Calculated properties

1. tantalum tungsten carbide (TaWC2) [C2/m]: r2SCAN density of states N(E) averaged over approximately EF ± 0.4 eV 0.367 states/eV per atom
2. TaNbCN [P-6], biaxially strained by -0.75% in the (11-20) plane: r2SCAN density of states N(E) averaged over approximately EF ± 0.4 eV 0.336 states/eV per atom